Simulation summary

TPSS gives Mo$_4$Cr$_3$AlNb$_8$ (space group Pm-3m, No. 221) (lattice fixed to that of Nb$_8$Ta$_3$AlMo$_4$) a N(E) within ~0.4 eV of E$_F$ of 1.024 states/eV per atom. BEEF-vdW gives NbMo3Se5Te3 (space group P3m1) a N(E) within ~0.4 eV of E$_F$ of 0.276 states/eV per atom, a spin polarization near the Fermi level of -3.99 % and a largest local magnetic moment (spin contribution) of 0.355 μB. r2SCAN+SOC gives AuCuV$_{10}$ (space group C2/m, No. 12) a N(E) within ~0.4 eV of E$_F$ of 1.015 states/eV per atom. r²SCAN predicts that Nb$_2$ScO$_6$ (space group P2$_1$, No. 4) (uniaxially strained by +2% along [100], zero transverse strain) has a N(E) within ~0.4 eV of E$_F$ of 0.387 states/eV per atom, a ΔE vs. the undeformed cell of 4.050 meV per atom and an applied uniaxial stress (σ > 0 for tension) of 5.951 GPa. GGA-PBEsol predicts that W3RuN4 (space group Fmm2) has a N(E) within ~0.4 eV of E$_F$ of 0.422 states/eV per atom. r²SCAN predicts that Ta3MoN2 (space group P-3m1) (P-3m1 order with 12% unlike pairs) has a N(E) within ~0.4 eV of E$_F$ of 0.510 states/eV per atom and a relative energy E$_{rel}$ (reference: P3m1 ordering) of 1.747 meV per atom. OFR2 gives cobalt oxyfluoride (space group P4$_1$2$_1$2, No. 92) (remark: not the ground state) a N(E) within ~0.4 eV of E$_F$ of 0.487 states/eV per atom, a spin polarization near the Fermi level of -10.20 % and a largest local magnetic moment (spin contribution) of 1.673 μB. HSE gives SnHg2Zn3Se6 (space group C2) a N(E) within ~0.4 eV of E$_F$ of 0.122 states/eV per atom.